Relaxed structures from a DFT study of PH3 adsorbed on fluorinated bixbyite In2O3(111), with 10.1 F per nm²

They can include metastable forms and reference structures, such as a clean host or a free molecule. Learned potentials proposed many of the starting structures, and made any amorphous part.

A slab (F18H3In48O63P), relaxed in r2SCAN+rVV10 with the first 40 atoms held:
133
Lattice="14.3236 0 0 -7.1618 12.4046 0 0 0 26" pbc="T T F"
O -0.072 6.263 5
O 1.769 9.211 5
O -1.705 9.331 5
O 3.417 6.011 5.369
O -3.668 6.436 5.37
O 0.243 12.359 5.369
O 10.505 0.03 5.508
O 8.788 2.981 5.468
O 1.933 3.287 5.507
O 5.347 3.3 5.468
O 7.343 6.12 5.468
O 9.039 9.083 5.508
In -0.003 8.268 5.784
In 6.966 1.944 5.857
In 9.152 5.06 5.857
In 5.36 5.396 5.857
In -1.804 5.543 5.966
In 3.259 8.071 5.965
In -1.462 11.191 5.966
In 10.611 2.016 6.104
In 3.6 2.203 6.105
In 1.517 5.307 6.093
In 7.268 8.181 6.105
In -3.327 8.433 6.094
In 1.802 11.065 6.093
In 0.326 2.225 6.333
In -5.4 11.005 6.333
In 5.066 11.575 6.333
O 1.904 0.682 6.372
O 12.775 1.308 6.37
O 6.798 10.41 6.373
O 5.116 0.781 6.595
O 11.085 4.04 6.595
O 5.277 7.579 6.595
O -0.346 4.232 6.854
O 3.665 9.989 6.854
O -3.326 10.585 6.854
O 1.596 7.308 7.069
O -1.633 7.364 7.07
O 0.03 10.133 7.069
O 7.25 2.209 7.94
O 5.441 5.046 7.948
O 8.779 5.158 7.965
O 10.548 1.817 8.226
O 3.439 2.36 8.218
O 7.467 8.165 8.246
O 1.888 4.917 8.387
O -3.937 8.278 8.396
O 1.984 11.589 8.402
O 0.305 1.993 8.534
O -5.578 11.164 8.494
O 5.288 11.66 8.502
In 5.369 1.276 8.717
In 6.9 10.215 8.748
In 12.575 1.343 8.783
In 10.503 4.032 8.763
In 5.609 7.085 8.757
In 2.064 0.851 8.874
In 7.155 4.083 8.994
In -0.008 4.176 8.992
In -3.563 10.293 8.963
In 3.556 10.298 8.982
In 8.744 1.152 9.116
In 3.764 4.271 9.071
In 1.711 6.997 9.101
In -2.08 7.378 9.12
In 0.229 10.494 9.135
In 8.912 6.943 9.187
O 5.236 9.058 9.533
O -3.213 12.328 9.529
O -1.957 3.393 9.583
O -0.3 6.323 9.632
O -1.579 9.456 9.594
O 6.856 0.121 9.697
O 3.775 6.509 9.699
O 10.771 5.917 9.832
O 1.807 9.051 9.811
O 5.457 3.084 9.908
O 8.915 3.226 10.005
O 6.99 5.912 10.064
O 12.761 0.901 10.921
O 7.316 10.522 10.91
O 1.883 0.944 11.038
O -3.808 10.153 11.136
O 9.131 0.743 11.182
O 0.144 4.057 11.176
O 3.241 4.121 11.18
O 3.726 10.592 11.184
F 1.702 6.571 11.345
O 8.751 7.514 11.27
O -2.022 7.459 11.601
In 5.542 9.611 11.616
O 0.087 10.601 11.607
In -1.62 2.946 11.693
In -3.599 12.232 11.714
In 0.168 0.087 11.827
In -0.37 6.167 11.822
In 3.749 6.175 11.766
F 5.508 7.47 11.801
In -1.745 9.492 11.768
In 7.152 0.257 11.877
In 4.919 3.017 11.949
In 1.89 9.599 11.937
In 10.519 6.428 11.99
In 10.932 0.133 12.111
O 5.226 1.009 12.138
In 9.142 2.901 12.118
F 7.038 3.453 12.087
In 7.366 5.948 12.144
In 8.835 9.398 12.173
F -2.175 4.938 12.423
O 9.195 4.963 12.536
In 1.667 3.685 12.564
F 5.331 5.045 12.625
O 11.039 2.175 12.673
F 0.342 8.2 12.651
F 0.103 2.047 12.977
O 3.341 8.206 13.002
F -5.421 11.448 13.024
F 5.606 11.595 12.97
F -2.31 10.971 13.108
F 6.946 9.219 13.171
F 3.196 2.538 13.344
F -4.102 8.226 13.315
F 2.465 11.149 13.341
F 8.013 1.49 13.383
F 0.345 5.119 13.515
F 2.881 5.41 13.507
F 6.983 6.602 13.985
P 3.862 8.017 14.448
H 5.093 7.308 14.457
H 4.094 9.266 15.045
H 2.94 7.358 15.269

A slab (F18H3In48O63P), relaxed in r2SCAN+rVV10 with the first 40 atoms held:
133
Lattice="14.3236 0 0 -7.1618 12.4046 0 0 0 26" pbc="T T F"
O -0.072 6.263 5
O 1.769 9.211 5
O -1.705 9.331 5
O 3.417 6.011 5.369
O -3.668 6.436 5.37
O 0.243 12.359 5.369
O 10.505 0.03 5.508
O 8.788 2.981 5.468
O 1.933 3.287 5.507
O 5.347 3.3 5.468
O 7.343 6.12 5.468
O 9.039 9.083 5.508
In -0.003 8.268 5.784
In 6.966 1.944 5.857
In 9.152 5.06 5.857
In 5.36 5.396 5.857
In -1.804 5.543 5.966
In 3.259 8.071 5.965
In -1.462 11.191 5.966
In 10.611 2.016 6.104
In 3.6 2.203 6.105
In 1.517 5.307 6.093
In 7.268 8.181 6.105
In -3.327 8.433 6.094
In 1.802 11.065 6.093
In 0.326 2.225 6.333
In -5.4 11.005 6.333
In 5.066 11.575 6.333
O 1.904 0.682 6.372
O 12.775 1.308 6.37
O 6.798 10.41 6.373
O 5.116 0.781 6.595
O 11.085 4.04 6.595
O 5.277 7.579 6.595
O -0.346 4.232 6.854
O 3.665 9.989 6.854
O -3.326 10.585 6.854
O 1.596 7.308 7.069
O -1.633 7.364 7.07
O 0.03 10.133 7.069
O 7.252 2.178 7.946
O 5.402 5.049 7.943
O 8.828 5.156 7.951
O 10.548 1.831 8.239
O 3.437 2.37 8.235
O 7.456 8.179 8.247
O 1.896 4.929 8.408
O -3.932 8.281 8.375
O 1.98 11.613 8.373
O 0.305 1.994 8.525
O -5.602 11.151 8.515
O 5.312 11.666 8.486
In 5.36 1.27 8.741
In 12.577 1.341 8.779
In 10.525 4.041 8.777
In 5.57 7.1 8.76
In 6.871 10.194 8.827
In 2.056 0.847 8.871
In 7.151 4.066 8.909
In 0.007 4.162 8.971
In -3.586 10.298 8.963
In 3.572 10.326 8.971
In 8.746 1.147 9.134
In 3.761 4.292 9.137
In 1.739 7.012 9.124
In 8.924 6.954 9.146
In -2.069 7.386 9.088
In 0.252 10.472 9.133
O -3.224 12.323 9.537
O -1.939 3.404 9.588
O -0.304 6.314 9.614
O 5.198 9.035 9.575
O -1.594 9.438 9.595
O 6.846 0.077 9.716
O 1.826 9.073 9.75
O 3.763 6.501 9.782
O 5.466 3.099 9.917
O 7.042 5.898 9.912
O 10.814 5.961 9.877
O 8.917 3.28 10.011
O 12.778 0.917 10.914
O 1.835 0.903 11.029
O 7.199 10.446 10.994
O -3.831 10.152 11.15
O 3.751 10.785 11.064
O 9.09 0.809 11.203
O 0.189 4.024 11.163
O 8.774 7.486 11.247
O 3.292 4.232 11.263
F 1.558 6.819 11.505
O 0.151 10.484 11.631
In -1.589 2.913 11.694
In -1.784 9.536 11.74
In -3.616 12.269 11.722
In 0.131 0.029 11.848
In -0.414 6.028 11.751
F 5.871 7.334 11.754
In 5.374 9.483 11.776
In 7.153 0.185 11.894
In 7.388 5.855 11.94
In 3.745 6.391 11.927
O -1.893 7.483 11.857
In 2.08 9.616 11.907
In 4.934 3.073 11.974
F 7.041 3.569 12.042
In 10.542 6.475 12.02
In 10.936 0.182 12.107
O 5.24 1.044 12.091
In 9.132 2.912 12.116
In 8.771 9.392 12.154
F -2.228 4.894 12.374
O 3.663 8.407 12.519
In 1.7 3.702 12.594
O 9.159 5.02 12.628
O 11.034 2.212 12.669
F 5.401 5.155 12.772
F 0.109 2.055 12.978
F -5.426 11.441 13.028
F 5.591 11.616 13.001
F -2.272 11.038 13.084
F 6.995 9.094 13.248
F 3.201 2.487 13.324
F -4.173 8.22 13.335
F 2.463 11.282 13.294
F 7.915 1.562 13.357
F 0.284 5.107 13.522
F 2.812 5.376 13.543
F 0.854 8.543 13.524
H 1.946 6.928 14.579
H 2.301 9.28 15.012
P 1.547 8.122 15.173
H 0.227 8.26 15.589
F 2.117 7.779 16.634
